DFT results

An O atom (bonded to 1 In and 2 Ga; 2.58 Å from the defect) at an O vacancy holding two H (charge 0; as two H on metals; the missing O was bonded to 2 In, 1 Ga and 1 Zn; nearest metals In at 2.0 Å, Ga at 2.3 Å, In at 2.5 Å, Zn at 2.5 Å and Zn at 3.4 Å) in amorphous InGaZnO4 of low density (4.75 g/cm³) was studied in r²SCAN (remark: such values missed their lab check; a learned potential made the glass), where its ¹⁷O quadrupole coupling C_Q (eQV_zz/h) equals -5.77 MHz and its quadrupolar asymmetry parameter η_Q equals 0.65.
An O atom (bonded to 3 In at 2.03 to 2.11 Å) in amorphous In-Ga oxide (In:Ga = 1:1) (defect-free, quenched sample 4) was studied in r2SCAN with semicore states (remark: such values missed their lab check; a learned potential made the glass), where its ¹⁷O quadrupole coupling C_Q (eQV_zz/h) equals 5.52 MHz.
An O atom (bonded to 2 In and 1 Zn at 2.00 to 2.11 Å) in amorphous In-Ga-Zn oxide (In:Ga:Zn = 2:1:1) (defect-free, quenched sample 1) was studied in r2SCAN with semicore states (remark: such values missed their lab check; a learned potential made the glass; the sign means little, as η is near 1), where its ¹⁷O quadrupole coupling C_Q (eQV_zz/h) equals -2.65 MHz.
Within r²SCAN, an O atom (bonded to 1 Ga and 2 Zn; 2.93 Å from the defect) at interstitial H (charge -1; as a hydroxyl; nearest metals Ga at 2.4 Å, Zn at 2.5 Å, Zn at 2.5 Å, Zn at 2.6 Å and Zn at 3.0 Å) in amorphous ternary oxide containing gallium and zinc in a mole ratio of 1 to 5 (remark: such values missed their lab check; a learned potential made the glass; it may ionize in a larger cell; metals trap two of the electrons, and in HSE06 such forms are almost never as stable as charge +1; includes a lasting rearrangement of the glass) is found to have a ¹⁷O quadrupole coupling C_Q (eQV_zz/h) of 3.91 MHz and a quadrupolar asymmetry parameter η_Q of 0.26.
Within HSE06 on r2SCAN geometries, an O atom (bonded to 1 In and 2 Ga; 3.55 Å from the defect) at interstitial H (charge -1; as H on metal; nearest metals Ga at 1.7 Å, In at 2.3 Å, Ga at 2.5 Å, In at 2.8 Å and In at 3.1 Å) in amorphous In-Ga oxide (In:Ga = 1:5) (remark: such values missed their lab check; a learned potential made the glass; usually not the lowest form at this charge) is found to have a ¹⁷O quadrupole coupling C_Q (eQV_zz/h) of 5.34 MHz.
An O atom (bonded to 1 In, 1 Ga and 1 Zn at 1.80 to 2.15 Å) in amorphous phase of In-Ga-Zn-O with 2:3:1 cation stoichiometry (quenched sample no. 1, free of defects) was studied in HSE06 on r2SCAN geometries (remark: such values missed their lab check; a learned potential made the glass), where its ¹⁷O quadrupole coupling C_Q (eQV_zz/h) equals 4.03 MHz.
An O atom (bonded to 3 In and 1 Zn; 2.84 Å from the defect) at interstitial H (charge +1; as a hydroxyl; nearest metals Zn at 2.4 Å, In at 2.6 Å, Ga at 2.6 Å, In at 2.7 Å and In at 2.8 Å) in amorphous phase of In-Ga-Zn-O with 10:1:1 cation stoichiometry was studied in r²SCAN (remark: such values missed their lab check; a learned potential made the glass), where its ¹⁷O quadrupole coupling C_Q (eQV_zz/h) equals -1.25 MHz and its quadrupolar asymmetry parameter η_Q equals 0.41.
Within r2SCAN with semicore states, an O atom (bonded to 1 In and 3 Zn at 2.01 to 2.14 Å) in amorphous In-Ga-Zn oxide (In:Ga:Zn = 5:1:3) (defect-free, quenched sample 2) (remark: such values missed their lab check; a learned potential made the glass) is found to have a ¹⁷O quadrupole coupling C_Q (eQV_zz/h) of 2.55 MHz.
Within HSE06 on r2SCAN geometries, an O atom (bonded to 2 In, 1 Ga and 1 Zn; to 1 In, 1 Ga and 1 Zn without the defect; 2.73 Å from the defect) at an O vacancy holding one H (charge -1; as H on metal; the missing O was bonded to 1 In, 1 Ga and 2 Zn; nearest metals Zn at 2.0 Å, In at 2.1 Å, Zn at 2.3 Å, Ga at 2.4 Å and Zn at 2.9 Å) in amorphous phase of In-Ga-Zn-O with 5:1:6 cation stoichiometry (remark: such values missed their lab check; a learned potential made the glass; it may ionize in a larger cell; metals trap two of the electrons, and in HSE06 such forms are almost never as stable as charge +1) is found to have a ¹⁷O quadrupole coupling C_Q (eQV_zz/h) of 4.02 MHz.
An O atom (bonded to 1 In, 1 Ga and 2 Zn at 1.87 to 2.15 Å) in amorphous phase of In-Ga-Zn-O with 3:1:2 cation stoichiometry (quenched sample no. 1, free of defects) was studied in HSE06 on r2SCAN geometries (remark: such values missed their lab check; a learned potential made the glass), where its ¹⁷O quadrupole coupling C_Q (eQV_zz/h) equals 2.91 MHz.
An O atom (bonded to 1 In and 2 Ga at 1.86 to 2.15 Å) in amorphous phase of In-Ga-Zn-O with 4:2:3 cation stoichiometry (quenched sample no. 2, free of defects) was studied in r2SCAN with semicore states (remark: such values missed their lab check; a learned potential made the glass), where its ¹⁷O quadrupole coupling C_Q (eQV_zz/h) equals 5.39 MHz.
An O atom (bonded to 3 In and 1 Zn; 2.69 Å from the defect) at interstitial H (charge +1; as a hydroxyl; nearest metals In at 2.5 Å, In at 2.7 Å, In at 2.7 Å, Zn at 2.8 Å and Zn at 2.9 Å) in amorphous ternary oxide containing indium and zinc in a mole ratio of 1 to 1 was studied in r²SCAN (remark: such values missed their lab check; a learned potential made the glass; includes a lasting rearrangement of the glass), where its ¹⁷O quadrupole coupling C_Q (eQV_zz/h) equals 2.08 MHz and its quadrupolar asymmetry parameter η_Q equals 0.83.